When ClF3 adsorbed on Si0.5Ge0.5(100)-(2×1), with one H on each dimer atom (coverage 0.82 per nm², reacted: split into Cl (on Si) and 3 × F (on Si), 3 Cl-F bonds opened) is calculated with r2SCAN+rVV10 (remark: not checked against measurements; one random arrangement of the alloy; other products may be lower), the ΔE<sub>ads</sub>, reactive, from the gas phase (exothermic < 0) is -10.01 eV.
We ran RPBE//rev-vdW-DF2 on Ti<sub>5</sub>Si<sub>3</sub>(0001) slab with Si/Ti termination and an OH adsorbate layer (slab area 1.44 × 10⁻¹⁴ cm² per cell) (remark: not checked against measurements; its magnetic state may differ from rev-vdW-DF2's; the program warned about an electronic state) and found that its E<sub>f</sub> per adsorbate at 0.7 nm⁻² (average, referenced to H<sub>2</sub>O(g) and H<sub>2</sub>(g)) is -1.76 eV and its E<sub>f</sub> per adsorbate at 2.8 nm⁻² (average, referenced to H<sub>2</sub>O(g) and H<sub>2</sub>(g)) is -1.50 eV.
We ran r2SCAN+rVV10 on a C atom (bonded to 2 H, C and Si) of gaseous trimethoxy(propyl)silane (Si(nPr)(OMe)3) (molecule in isolation) and found that its r(C-H) is 1.10 Å, its carbon–carbon bond length is 1.53 Å and its r(C-Si) is 1.85 Å.
When gaseous AlMe(NMe3) (name: methyl(trimethylamine)aluminium) is calculated with binary-encounter-Bethe (BEB) theory on Hartree-Fock orbitals with an ωB97M-V threshold (remark: not checked against measurements), the k<sub>ion</sub> (Maxwellian electrons, k<sub>BT</sub> = 2 eV) is 2.5e-15 m³/s, the k<sub>ion</sub> (Maxwellian electrons, k<sub>BT</sub> = 3 eV) is 1e-14 m³/s, the k<sub>ion</sub> (Maxwellian electrons, k<sub>BT</sub> = 5 eV) is 4.1e-14 m³/s and the k<sub>ion</sub> (Maxwellian electrons, k<sub>BT</sub> = 10 eV) is 1.5e-13 m³/s.
We ran r2SCAN on an yttrium dopant on a hafnium site in HfO<sub>2</sub> (#29) (total magnetic moment 2 μB for q = +1 and 1 μB for q = 0) (remark: the same atoms are lower as another defect; one charge would lose its carrier to a band; from an extrapolated curve; such barriers missed their lab check, and real ones can be far lower) and found that its hole capture barrier E<sub>b</sub> (classical, CCD, initial charge state q = 0) is 0.23 eV and its nonradiative hole capture barrier in the Marcus approximation, charge state 0 before capture is 0.23 eV.
When InMe3 adsorbed on fluorinated bixbyite In2O3(111), with 3.4 bridging F per nm² (coverage 0.56 per nm², intact) is calculated with HSE06-D3//r2SCAN+rVV10 (remark: not checked against measurements; partly dissociated, with a bond stretched by over 18%; at best metastable, as a reacted form is lower in r2SCAN+rVV10; a bond of the surface opens), the adsorption energy (negative if bound) is -1.37 eV.
When MoCl5 adsorbed on a full inhibitor layer of pivalic acid (bound by tBuCOOH + OH* → C5H9O2* + H2O; 3.6 per nm²) on a-Al<sub>2</sub>O<sub>3</sub> with an OH site density of 7.2 sites/nm² (1.11 nm² of surface per supercell) is calculated with transition-state theory on HSE06-D3(BJ)//r2SCAN+rVV10 (remark: not checked against measurements; one patch of a glass that a learned potential made; the slab has a lower form; with estimated vibrations), the 250 °C rate constant for desorption as the intact molecule, as log10(k/s⁻¹) is 12.9.
We ran rev-vdW-DF2 on the reaction Rh(acac)3* + O* → Rh(CH3C(O)CHC(CH2)O)(acac)2* + OH* on Rh(111) (acac: acetylacetonate) (remark: the barrier may be too low, as DFT didn't follow the whole path) and found that its d<sub>TS</sub>(C-H), breaking bond is 1.39 Å, its H-O bond length in the transition state (forming bond) is 1.19 Å, its ν<sub>imag</sub> of the transition state (magnitude, slab frozen) is 1119 1/cm, its net Bader charge on the adsorbate in the activated complex is -1.24 e and its zero-point energy correction to the forward activation energy is -0.13 eV.
When a gain peak (mostly the Si-H stretch of SiH3 bonded to O; the highest in wavenumber of 3 such) in the infrared difference spectrum (after less before, reacting groups only, field normal to the surface, 20 cm-1 line width) of the step O-H* + SiH3(NiPr2) → O-SiH3* + HNiPr2 on a-SiO<sub>2</sub> terminated by OH at an areal density of 4.1 nm⁻² (computational cell 1.5 nm² in area) is calculated with r2SCAN+rVV10 (remark: such values missed their lab check in r2SCAN+rVV10; one small patch, and a learned potential made the glass; the product may have lower forms), the ω<sub>harm</sub> is 2273 1/cm.
When a surface Zr atom (bonded to 7 O, and to O of the adsorbate; 1.5 Å below the adsorbate-free surface's top heavy atom) beside reacted H2O2 (split into HO2 (on Zr) and H (on O)) on bare (-111) surface of monoclinic ZrO<sub>2</sub> (adsorbed at an areal density of 0.75/nm²) is calculated with r2SCAN ΔSCF on r2SCAN+rVV10 geometries (remark: its lab check passed, but had no case like this; its calibration, in a metal, may not carry over; other products may be lower; less sure for a transition metal in a compound), the Zr 3d5/2 BE (vs. E<sub>vac</sub> of the adsorbate-free surface, one-point calibration to experiment) is 186.87 eV.
We ran B2GP-PLYP-D3(BJ)//ωB97X-D3(BJ) on electron ionization of gaseous CHF<sub>2</sub>CF<sub>2</sub>CH<sub>2</sub>F with neutral loss of CH<sub>2</sub>FCF<sub>2</sub> to leave CHF<sub>2</sub>⁺ and 2 free electrons (parent molecule: 1,1,2,2,3-pentafluoropropane) (remark: this method's mean absolute error is over its lab check's limit) and found that its thermochemical onset at 0 K is 12.54 eV.
We ran LAK on r2SCAN geometries on 4H-SiC (space group P6₃mc) in which Te replaces 2.08% of the C atoms (1.0×10²¹ cm⁻³) (periodic array of neutral dopants, site beside 4 Si (hexagonal), at the undoped r2SCAN lattice, site symmetry m, no spin-orbit coupling) (remark: not checked against measurements; another form is close in energy, and other methods may prefer it) and found that its E<sub>V</sub>(doped) − E<sub>V</sub>(undoped) with the host cores aligned is 0.125 eV, its Bloch spectral weight of the VB edge is 78 % and its proportion of the VBM wavefunction residing on Te is 12 %.
When the reaction CH<sub>3</sub>CC(a) → CH<sub>2</sub>CC(a) + H(a) on PtSi(011), Si termination, b < a < c axis convention is calculated with RPBE//rev-vdW-DF2, the activation barrier relative to the adsorbed reactant is 1.41 eV.
We ran r2SCAN ΔSCF on r2SCAN+rVV10 geometries on an S atom (bonded to 2 C, and to Co of the surface) of intact adsorbed thiophene on CoSi<sub>2</sub>(111) (bare, Si-Co-Si termination) (adsorbed at an areal density of 0.91/nm²) (remark: not checked against measurements) and found that its core-level S 2p3/2 binding-energy shift (relative to S bonded to 2 C in gaseous thiophene, after adding the adsorbate-free surface's work function) is -1.10 eV, its initial-state part of the S 2p3/2 shift (relative to S bonded to 2 C in gaseous thiophene, after adding the adsorbate-free surface's work function) is 1.91 eV and its final-state (screening) part of the S 2p3/2 shift (relative to S bonded to 2 C in gaseous thiophene, after adding the adsorbate-free surface's work function) is -3.01 eV.
When the isolated neutral C–P diatomic system (lowest-energy state found, zero impact parameter, as a function of c.m. collision energy) is calculated with scalar-relativistic Hartree-Fock (remark: not checked against measurements), the apsis of the collision at 1000 eV is 0.2968 Å and the apsis of the collision at 3000 eV is 0.1669 Å.
We ran PBE0-D3(BJ) on gaseous Ba(iPrCp)2 and found that its d<sub>min</sub>(Ba-C), central atom to ligand is 2.896 Å, its longest Ba-C bond length, centre to ligand is 2.955 Å, its IAO partial charge of the central Ba atom is 1.91 e and its Bader charge of the central Ba atom is 1.44 e.
When the hydrogen-germanium pair (H<sub>i</sub>–Ge<sub>Ga</sub>) in β-Ga<sub>2</sub>O<sub>3</sub> (#12) (charge 0, at a 4-fold site of Ga, C1 symmetry, local vibrational mode: the 3rd highest of 3, a bend or wag of H across its bonds to Ge and Ga) is calculated with RPBE at r2SCAN's lattice, the harmonic vibrational wavenumber is 1067 1/cm.
We ran r2SCAN ΔSCF on a Zn atom (neighbours O at 1.95, 1.98 and 2.07 Å; H at 1.58 Å; nearest metal Zn at 2.81 Å; 1.58 Å from the defect) at an O vacancy holding one H (charge -1; as H on metal; the missing O was bonded to 1 In and 2 Zn; nearest metals Zn at 1.6 Å, Zn at 1.9 Å, In at 2.0 Å, Zn at 3.0 Å and Zn at 3.1 Å) in amorphous oxide with a metal composition of In:Ga:Zn = 1:1:2 (remark: not checked against measurements; a learned potential made the glass; it may ionize in a larger cell; metals trap two of the electrons, and in HSE06 such forms are almost never as stable as charge +1; without the cell's charged background, about 0.2 eV higher per unit of positive charge) and found that its ΔBE(Zn 2p) relative to the Zn mean in the defect-free film is -0.01 eV.
We ran RPBE//rev-vdW-DF2 on SiH3I adsorbed on Si-terminated ZrSi2(021) (axes c < a < b) (remark: the same calculation in rev-vdW-DF2 missed its lab check) and found that its adsorption energy E<sub>ads</sub> (negative = bound) is 0.09 eV and its formation energy referenced to gas-phase SiH<sub>4</sub>, HI and H<sub>2</sub> is -0.53 eV.
When the reaction Si-O + H2O → Si-OH + H-O of one molecule with one Si-O bond in amorphous SiOₓ with x = 1.5 (modelled as Si44O66) (at one 1.63 Å bond picked as typical, with the attacked Si bonded to 4 O, and the leaving O to 2 Si at an angle of 156° to the bond) is calculated with PBE0-D3(BJ) on r2SCAN+rVV10 geometries (remark: barely checked against measurements; the glass is a bond-switching model; probably about 0.2 eV too low, to judge by coupled cluster on molecules), the reaction barrier measured from the free molecule and the empty glass is 1.40 eV and the barrier height from the molecule's lowest-energy configuration adjacent to the bond is 1.77 eV.
When CCCC adsorbed on Si-terminated IrSi(011) (axes b < a < c) is calculated with rev-vdW-DF2, the shortest interfacial C–Si bond, adsorbate C to surface Si is 1.83 Å, the shortest interfacial C–Ir bond, adsorbate C to surface Ir is 2.37 Å and the r<sub>max</sub>(C–C), adsorbate-internal bonds is 1.34 Å.
We ran r2SCAN+rVV10 on rescaled PBEsol geometries on the copper impurity atom on the (0001) facet of Ru (#194) (close-packed B step with a triangular microfacet, on unreconstructed stepped (01-19) with terraces averaging 10.5 Å wide between alternating A- and B-type steps, one Cu every 8.1 Å along the step) (remark: not checked against measurements) and found that its energy gain on moving from the preferred terrace site to the preferred step site (positive if more stable at the step) is 0.17 eV, its shift in step-edge energy per unit length for terrace-to-step transfer of copper is -21 meV/Å, its log10 enrichment factor of the preferred step site over the preferred terrace site from dilute-limit Boltzmann statistics at 25 °C is 2.8, its log10 enrichment factor of the preferred step site over the preferred terrace site from dilute-limit Boltzmann statistics at 200 °C is 1.8 and its log10 enrichment factor of the preferred step site over the preferred terrace site from dilute-limit Boltzmann statistics at 400 °C is 1.2.
We ran optB88-vdW//rev-vdW-DF2 on the elementary step HF* → F* + H* over the silicon-terminated (10-11) facet of hexagonal MoSi<sub>2</sub> (remark: the same calculation in rev-vdW-DF2 missed its lab check) and found that its activation barrier relative to the adsorbed reactant is 0.41 eV and its transition-state energy relative to the gas-phase reactant is 0.15 eV.
We ran RPBE on Al_Pd–V_Pd defect complex in PdAl (#198) (remark: the same calculation in r2SCAN missed its lab check on diffusion in compounds) and found that its effective formation energy at 300 °C and exact stoichiometry is 2.83 eV.
When 3C-SiC:Te (F-43m, 1.56% of C sites, [Te] = 7.6×10²⁰ cm⁻³) (periodically repeated neutral dopants, lattice constants fixed at the undoped r2SCAN values, no SOC) is calculated with TASK on r2SCAN geometries (remark: not checked against measurements), the change in energy on doping of the lowest level arising from the conduction band edge splitting is -0.555 eV, the spectral weight of the lowest level of the split conduction band edge is 31 %, the dopant-induced shift of the second-lowest CBM sublevel is 0.008 eV and the spectral weight carried by the second-lowest level arising from the conduction-band-edge splitting is 66 %.
When CF<sub>4</sub> adsorbed on the Mo (110) facet is calculated with rev-vdW-DF2, the r<sub>max</sub>(F–C), adsorbate-internal bonds is 1.34 Å.
We ran RPBE on Al substituting for Sc at the Σ3 (112)[1-10] symmetric tilt grain boundary in L12 Al3Sc (one antisite atom per 1.64 nm²) (remark: not checked against measurements; the cut leaves faces that lie above the crystal's plain ones) and found that its change in interfacial cohesion per antisite atom from the Rice-Wang thermodynamic model (negative = embrittling), antisite atom relaxed to its most stable site on either fracture surface is -0.75 eV.
When an iridium dopant on a nickel site in B31 NiSi is calculated with PBEsol (remark: not checked against measurements), the Ω<sub>rel</sub> is 6.1 Å3, the formation energy sensitivity to equibiaxial tensile strain in the (001) plane, ∂E<sub>form</sub>/∂ε is -40 meV/% and the strain derivative of the defect formation energy under uniaxial tension along [100] is -27 meV/%.
We ran r2SCAN+rVV10 on wurtzite AlN with Ge on 12.5% of the cation sites and compensating vacancies on 4.17% of the cation sites (stress-free, one quasi-random Al40Ge6N48 cell, uniform polarization reversal through the layered hexagonal structure) and found that its mean anion travel with respect to the cation sublattice is 1.181 Å and its path-averaged effective charge of an anion is -2.99 e.
We ran rev-vdW-DF2 on the surface reaction Ti(NH)I<sub>3</sub>_ads → TiNI<sub>3</sub>_ads + H_ads on TiN(100), N/Ti termination (remark: this method missed its lab check) and found that its activation barrier relative to the adsorbed reactant is 1.54 eV.
We ran ωB97M-V//ωB97X-D3(BJ) on the gas-phase dissociative ionization e⁻ + tmeda → (CH3)2NCH2CH2N(CH2)CH3⁺ + H + 2 e⁻ (parent molecule: tetramethylethylenediamine) and found that its thermochemical onset at 0 K is 8.98 eV.
We ran optB88-vdW//r2SCAN+rVV10 on the reaction HfCl4 → HfCl3* + Cl* at a full inhibitor layer of butanethiol (bound by BuSH → C4H9S* + ½ H2; 5.4 per nm²), less one molecule per cell, on bare Pt(111) slab (1.67 nm² of surface per supercell) (remark: not checked against measurements; the inhibitors move aside, over an unknown barrier; the top may be a constrained point on the way into the layer) and found that its energy of the transition state with respect to the separated reactants is -0.86 eV and its E<sub>TS</sub>(inhibited) − E<sub>TS</sub>(uninhibited), each at its best site is 0.37 eV.